First-principles data

r2SCAN+rVV10 gives a surface Zr atom (bonded to 6 O, and to I of the adsorbate; 1.4 Å below the adsorbate-free surface's top heavy atom; one of 4 alike) beside intact adsorbed HfI4 on bare (-111) surface of monoclinic ZrO₂ (surface concentration Γ = 0.75 nm⁻²) a shortest Zr–O bond length of 2.10 angstrom, a maximum bond distance r_max(Zr–O) of 2.20 angstrom and a Zr–I bond length to the adsorbate of 3.06 angstrom.